W substituting for Mo in MoRu2Ni2 [I4mm] (1 in 5) was studied in BLYP, where its density of states N(E) averaged over approximately EF ± 0.4 eV equals 1.246 states/eV per atom.
Within AM05, CaSr2Ba8 [#2] is found to have a density of states N(E) averaged over approximately EF ± 0.4 eV of 1.061 states/eV per atom.
Within DFT-r2SCAN, the neutral tantalum vacancy (V(Ta)) (next to 12 Co, 2 Nb and 2 Ta) in Co8NbTa2Ti [#25] (24 atoms/cell) is found to have a density of states N(E) averaged over approximately EF ± 0.4 eV of 1.133 states/eV per atom, a spin polarization near EF of -15.00 %, a total magnetic moment per cell of 20.08 μ_B and a largest local spin magnetic moment μ_spin of 1.578 μ_B.
Within v2-sregTM, a neutral iridium-on-silicon antisite defect (Ir(Si)) in IrTiSi [#62] (24 atoms/cell) is found to have a density of states N(E) averaged over approximately EF ± 0.4 eV of 0.614 states/eV per atom.
Within DFT-r2SCAN, InAuPt2La3Mg2 [#38] is found to have a density of states N(E) averaged over approximately EF ± 0.4 eV of 0.668 states/eV per atom.
Within DFT-r2SCAN, the neutral carbon vacancy (V(C)) in Co2ScC [#180] (36 atoms/cell) (remark: doubtful) is found to have a density of states N(E) averaged over approximately EF ± 0.4 eV of 0.561 states/eV per atom, a spin polarization near EF of -32.19 %, a total magnetic moment per cell of 10.44 μ_B and a largest local spin magnetic moment μ_spin of 1.573 μ_B.
Within DFT-PBEsol, YIr3B2 [P6/mmm] is found to have a density of states N(E) averaged over approximately EF ± 0.4 eV of 0.337 states/eV per atom.
Within DFT-HSE06, a neutral tellurium-on-germanium antisite defect (Te(Ge)) in Y8Ge3SbTe4 [#166] (32 atoms/cell) is found to have a density of states N(E) averaged over approximately EF ± 0.4 eV of 0.234 states/eV per atom.
Ta substituting for Y in cubic Laves phase YCo2 [Fd-3m] (1 in 8) was studied in DFT-r2SCAN, where its density of states N(E) averaged over approximately EF ± 0.4 eV equals 0.843 states/eV per atom, its spin polarization near EF equals -42.27 % and its largest local spin magnetic moment μ_spin equals 1.374 μ_B.
Within DFT-HSE06, the neutral aluminum vacancy (V(Al)) (next to 10 Al) in Al11RuY [#2] (26 atoms/cell) is found to have a density of states N(E) averaged over approximately EF ± 0.4 eV of 0.306 states/eV per atom.
Within r2SCAN+D3(BJ), a neutral Te-on-Pt antisite (next to 2 S and 4 Te) in Pt4S2Se3Te3 [P1] (24-atom cell) is found to have a density of states N(E) averaged over approximately EF ± 0.4 eV of 0.277 states/eV per atom.
Within r2SCAN+SOC, Ga4Ba3Si2 [#12] is found to have a density of states N(E) averaged over approximately EF ± 0.4 eV of 0.420 states/eV per atom.
Pb2SnCd3As3Sb3 [#8] was studied in DFT (LDA), where its density of states N(E) averaged over approximately EF ± 0.4 eV equals 0.161 states/eV per atom and its alloy formation enthalpy from the R3m parent compounds CdSnAsSb and CdPbAsSb equals -0.704 meV atom⁻¹.
The neutral tellurium vacancy (V(Te)) (site 2 of 2) in PdTe2 [#62] (24 atoms/cell) was studied in DFT-PBEsol, where its density of states N(E) averaged over approximately EF ± 0.4 eV equals 0.488 states/eV per atom.
Lanthanum on the titanium site (La(Ti)) in δ′-Ti2N (substituted fraction x = 1/20) was studied in SCAN+rVV10, where its density of states N(E) averaged over approximately EF ± 0.4 eV equals 0.537 states/eV per atom.
Fe2ScYCGe2 [#8] was studied in DFT-PBEsol, where its density of states N(E) averaged over approximately EF ± 0.4 eV equals 0.552 states/eV per atom.
Within TASK, Zn4Pd2Y [#136] is found to have a density of states N(E) averaged over approximately EF ± 0.4 eV of 0.318 states/eV per atom.
V substituting for Sc in rock-salt ScS [Fm-3m] (1 in 16) was studied in DFT-HSE06, where its density of states N(E) averaged over approximately EF ± 0.4 eV equals 0.380 states/eV per atom, its spin polarization near EF equals -3.99 %, its total magnetic moment per cell equals 2.327 μ_B and its largest local spin magnetic moment μ_spin equals 2.545 μ_B.
PtTe [#166] was studied in DFT-r2SCAN, where its density of states N(E) averaged over approximately EF ± 0.4 eV equals 0.420 states/eV per atom.
A substitutional iron impurity (Fe(Ag)) in hcp Ag [#194] (substituted fraction x = 1/36) was studied in r2SCAN-L, where its density of states N(E) averaged over approximately EF ± 0.4 eV equals 0.370 states/eV per atom, its spin polarization near EF equals -26.80 % and its largest local spin magnetic moment μ_spin equals 3.174 μ_B.
Zr4InTe8 [R-3m] was studied in DFT (LDA), where its density of states N(E) averaged over approximately EF ± 0.4 eV equals 0.425 states/eV per atom.
BiSnIn [#216] was studied in DFT-HSE06 (remark: doubtful), where its density of states N(E) averaged over approximately EF ± 0.4 eV equals 0.212 states/eV per atom.
Within DFT (LDA), InCu2Mg [#194] is found to have a density of states N(E) averaged over approximately EF ± 0.4 eV of 0.283 states/eV per atom.
Boron on the oxygen site (B(O)) in hexagonal ZrO [#189] (substituted fraction x = 1/18) was studied in DFT-HSE06, where its density of states N(E) averaged over approximately EF ± 0.4 eV equals 0.137 states/eV per atom.
Within mBEEF, PtSe [#194] is found to have a density of states N(E) averaged over approximately EF ± 0.4 eV of 0.523 states/eV per atom.
Within DFT-PBEsol, ordered La4As2.5P0.5 [#82] is found to have a density of states N(E) averaged over approximately EF ± 0.4 eV of 0.822 states/eV per atom.
Ca2InGaPN [Imm2] was studied in DFT-r2SCAN, where its density of states N(E) averaged over approximately EF ± 0.4 eV equals 0.176 states/eV per atom and its alloy formation enthalpy from the P4mm parent compounds Ca2InGaN2 and Ca2InGaP2 equals 94.31 meV atom⁻¹.
A neutral zinc-on-copper antisite defect (Zn(Cu)) (site 3 of 3) in Zn4Cu3Ag [#123] (32 atoms/cell) was studied in r2SCAN+SOC, where its density of states N(E) averaged over approximately EF ± 0.4 eV equals 0.243 states/eV per atom.
The neutral zirconium vacancy (V(Zr)) (site 3 of 3) in Zr5CN4 [#71] (30 atoms/cell) was studied in DFT-r2SCAN, where its density of states N(E) averaged over approximately EF ± 0.4 eV equals 0.254 states/eV per atom.
Within r2SCAN+rVV10, antimony on the iron site (Sb(Fe)) in tetragonal Fe2B (substituted fraction x = 1/16) is found to have a density of states N(E) averaged over approximately EF ± 0.4 eV of 0.498 states/eV per atom, a spin polarization near EF of -42.87 %, a total magnetic moment per cell of 32.78 μ_B and a largest local spin magnetic moment μ_spin of 2.559 μ_B.
Within DFT-HSE06, scandium on the niobium site (Sc(Nb)) in D022 Al3Nb [#139] (with 20% scandium) is found to have a density of states N(E) averaged over approximately EF ± 0.4 eV of 0.239 states/eV per atom.
Within DFT-HSE06, Au4Ti [#12] is found to have a density of states N(E) averaged over approximately EF ± 0.4 eV of 0.464 states/eV per atom.